initially pristine α-Al2O3(1-102) after substitution of 2 F for each of 6.6 O atoms per nm², 1.22 nm² supercell
functional: r2SCAN+rVV10
remark: a rebuilt layer, which a real surface needn't reach; from a provisional projection
arithmetic mean of the F-Al ICOHP over added F atoms bonded to 2 Al: -5.12 eV
ICOBI bond index of the F–Al bonds, averaged over added F with Al coordination number 2: 0.37